First-principles data

r2SCAN+U gives Mg2 Ni2 O9 Ta2 (P-3c1, No. 165) a volumetric mass density of 6.97 g/cm3 and an E$_{hull}$ (compound itself excluded from the hull) of 20 meV/atom.

r2SCAN+U gives Mn1 O12 Sb4 (P2, No. 3) a volumetric mass density of 5.83 g/cm3 and an E$_{hull}$ (compound itself excluded from the hull) of 86 meV/atom.

DFT (r2SCAN) predicts that Fe13 Sn2 (P-1, No. 2) has a volumetric mass density of 8.29 g/cm3, an E$_{hull}$ (compound itself excluded from the hull) of 48 meV/atom, an E$_{coh}$ per atom of 4.43 eV per atom and a Fermi-level density of states of 0.53 per eV per atom.

DFT (r2SCAN) gives Al1 Cu2 Zr1 (P4/mmm, No. 123) a volumetric mass density of 6.80 g/cm3, an E$_{hull}$ (compound itself excluded from the hull) of 174 meV/atom, an E$_{coh}$ per atom of 4.49 eV per atom and a Fermi-level density of states of 0.54 per eV per atom.

r2SCAN+rVV10 predicts that As1 Cd1 In3 Te4 (P1, No. 1) has a volumetric mass density of 5.72 g/cm3, an E$_{hull}$ (compound itself excluded from the hull) of 7 meV/atom and an E$_{coh}$ per atom of 2.92 eV per atom.

In the lab, TiO2 (P42/mnm) shows a density of 4.25 g/cm³ (rutile, synthetic) and a cohesive energy of 458 kcal/mol (rutile). r2SCAN+rVV10 predicts that rutile TiO2 (P42/mnm) has a volumetric mass density of 4.28 g/cm3, an E$_{hull}$ (compound itself excluded from the hull) of 9 meV/atom and an E$_{coh}$ per atom of 6.91 eV per atom.

r2SCAN+rVV10 gives As3 Sb1 Sn2 Zn2 (C2, No. 5) a volumetric mass density of 5.61 g/cm3, an E$_{hull}$ (compound itself excluded from the hull) of 14 meV/atom and an E$_{coh}$ per atom of 2.96 eV per atom.

r2SCAN+rVV10 predicts that As3 Ga4 Sb1 (P-43m, No. 215) has a volumetric mass density of 5.41 g/cm3, an E$_{hull}$ (compound itself excluded from the hull) of 29 meV/atom and an E$_{coh}$ per atom of 3.36 eV per atom.

In the lab, MgTe (P63mc) shows a density of 3.85 g/cm³ (wurtzite). In the lab, MgTe (phase not stated) shows a cohesive energy of 571 kJ/mol (heats of formation). r2SCAN+rVV10 predicts that wurtzite MgTe has a volumetric mass density of 3.77 g/cm3, an E$_{hull}$ (compound itself excluded from the hull) of -493 meV/atom and an E$_{coh}$ per atom of 3.19 eV per atom.

r2SCAN+rVV10 gives Er3 Ga1 Te2 (Immm, No. 71) a volumetric mass density of 8.44 g/cm3, an E$_{hull}$ (compound itself excluded from the hull) of 20 meV/atom and a Fermi-level density of states of 0.25 per eV per atom.

r2SCAN+rVV10 predicts that Ca1 In2 Ni1 (Cmcm, No. 63) has a volumetric mass density of 6.50 g/cm3, an E$_{hull}$ (compound itself excluded from the hull) of 0 meV/atom, an E$_{coh}$ per atom of 3.55 eV per atom and a Fermi-level density of states of 0.46 per eV per atom.

r2SCAN+rVV10 gives Ag1 Ba1 In4 (Cmcm, No. 63) a volumetric mass density of 7.30 g/cm3, an E$_{hull}$ (compound itself excluded from the hull) of 54 meV/atom, an E$_{coh}$ per atom of 3.03 eV per atom and a Fermi-level density of states of 0.31 per eV per atom.

Experimentally, Cs1 Hg1 Nd1 Se3 (Cmcm) has a density of 6.219 g/cm³ (orthorhombic, 153 K, calculated from X-ray cell). hybrid DFT (HSE06) predicts that Cs1 Hg1 Nd1 Se3 (Cmcm, No. 63) has a volumetric mass density of 5.88 g/cm3 and an E$_{hull}$ (compound itself excluded from the hull) of -25 meV/atom.

Measurements on K4MnCl6 (R-3c) find a density of 2.31 g/cm³ (chloromanganokalite). DFT (r2SCAN) predicts that K4MnCl6 (R-3c) has a volumetric mass density of 2.29 g/cm3, an E$_{hull}$ (compound itself excluded from the hull) of -9 meV/atom and an E$_{coh}$ per atom of 3.39 eV per atom.

DFT (r2SCAN) gives Hg2 Tl7 (C2/m, No. 12) a volumetric mass density of 11.56 g/cm3, an E$_{hull}$ (compound itself excluded from the hull) of 6 meV/atom, an E$_{coh}$ per atom of 1.72 eV per atom and a Fermi-level density of states of 0.48 per eV per atom.

As measured, BaGe2 (I41/amd) has a density of 5.6 g/cm³ (alpha-ThSi2 type, high-pressure phase, measured density). DFT (r2SCAN) predicts that ThSi2-type BaGe$_2$ has a volumetric mass density of 5.55 g/cm3, an E$_{hull}$ (compound itself excluded from the hull) of 49 meV/atom, an E$_{coh}$ per atom of 3.85 eV per atom and a Fermi-level density of states of 0.37 per eV per atom.

hybrid DFT (HSE06) predicts that Ba3 Mo1 N3 (P6$_3$/m, No. 176) has a volumetric mass density of 5.31 g/cm3 and an E$_{hull}$ (compound itself excluded from the hull) of 20 meV/atom.

r2SCAN+rVV10 gives Ga3 La1 Sr1 (Cmcm, No. 63) (no spin) a volumetric mass density of 5.51 g/cm3, an E$_{coh}$ per atom of 3.67 eV per atom and a Fermi-level density of states of 0.667 per eV per atom.

DFT (r2SCAN) gives MnP-type MoAs (Pnma, No. 62) a volumetric mass density of 8.72 g/cm3, an E$_{hull}$ (compound itself excluded from the hull) of 44 meV/atom, an E$_{coh}$ per atom of 4.52 eV per atom and a Fermi-level density of states of 0.51 per eV per atom.

DFT (r2SCAN) gives EuRu2As2 (I4/mmm) a volumetric mass density of 8.90 g/cm3, an E$_{hull}$ (compound itself excluded from the hull) of -103 meV/atom, an E$_{coh}$ per atom of 4.89 eV per atom and a Fermi-level density of states of 0.45 per eV per atom.

DFT (r2SCAN) predicts that P2 Yb1 Zn2 (P-3m1, No. 164) has a volumetric mass density of 6.62 g/cm3, an E$_{hull}$ (compound itself excluded from the hull) of -77 meV/atom, an E$_{coh}$ per atom of 3.22 eV per atom and a Fermi-level density of states of 0.17 per eV per atom.

DFT (r2SCAN) predicts that V2Fe3Si (I41/amd) has a volumetric mass density of 6.88 g/cm3, an E$_{hull}$ (compound itself excluded from the hull) of 107 meV/atom, an E$_{coh}$ per atom of 4.87 eV per atom and a Fermi-level density of states of 0.51 per eV per atom.

DFT (r2SCAN) predicts that Co3 O6 Pd1 (P2/m, No. 10) has a volumetric mass density of 6.47 g/cm3, an E$_{hull}$ (compound itself excluded from the hull) of 117 meV/atom and an E$_{coh}$ per atom of 4.54 eV per atom.

r2SCAN+rVV10 predicts that Nb6GaSn (Pm-3) has a volumetric mass density of 8.70 g/cm3, an E$_{hull}$ (compound itself excluded from the hull) of 39 meV/atom, an E$_{coh}$ per atom of 6.12 eV per atom and a Fermi-level density of states of 1.18 per eV per atom.

DFT (r2SCAN) gives Zr3N2 (R-3c) a volumetric mass density of 6.93 g/cm3, an E$_{hull}$ (compound itself excluded from the hull) of 31 meV/atom, an E$_{coh}$ per atom of 6.91 eV per atom and a Fermi-level density of states of 0.38 per eV per atom.

As measured, Ti (P63/mmc) has a density of 4.5 g/cm³ (wire). DFT (r2SCAN) gives Ti (Fm-3m, No. 225) a volumetric mass density of 4.51 g/cm3, an E$_{hull}$ (compound itself excluded from the hull) of 86 meV/atom and a Fermi-level density of states of 1.38 per eV per atom.

DFT (PBEsol) predicts that N4 Sc1 Ti3 (R-3m, No. 166) has a volumetric mass density of 5.25 g/cm3, an E$_{hull}$ (compound itself excluded from the hull) of 3 meV/atom and a Fermi-level density of states of 0.33 per eV per atom.

In the lab, O2 Rh1 (P42/mnm) shows a density of 7.2 g/cm³. DFT (r2SCAN) predicts that O2 Rh1 (Pa-3, No. 205) has a volumetric mass density of 7.89 g/cm3, an E$_{hull}$ (compound itself excluded from the hull) of 56 meV/atom, an E$_{coh}$ per atom of 4.61 eV per atom and a Fermi-level density of states of 0.33 per eV per atom.

DFT (r2SCAN) predicts that AcGaN (R-3m) has a volumetric mass density of 8.14 g/cm3, an E$_{hull}$ (compound itself excluded from the hull) of -35 meV/atom, an E$_{coh}$ per atom of 4.77 eV per atom and a Fermi-level density of states of 0.05 per eV per atom.

Experimentally, CsSnS3 (P-1) has a density of 3.78 g/cm³ (triclinic, single crystal, calculated from X-ray cell). rev-vdW-DF2 predicts that CsSnS3 (P-1) has a volumetric mass density of 3.81 g/cm3 and an E$_{hull}$ (compound itself excluded from the hull) of -11 meV/atom.

As measured, Ge1 Mg1 N2 (Pna21) has a density of 4.41 g/cm³ (X-ray density, X-ray powder diffraction). DFT (r2SCAN) predicts that Ge1 Mg1 N2 (I-42d, No. 122) has a volumetric mass density of 4.43 g/cm3, an E$_{hull}$ (compound itself excluded from the hull) of 27 meV/atom and an E$_{coh}$ per atom of 4.50 eV per atom.

DFT (r2SCAN) gives Ba4 O10 Ti3 (Fmm2, No. 42) a volumetric mass density of 5.95 g/cm3, an E$_{hull}$ (compound itself excluded from the hull) of 3 meV/atom and an E$_{coh}$ per atom of 6.33 eV per atom.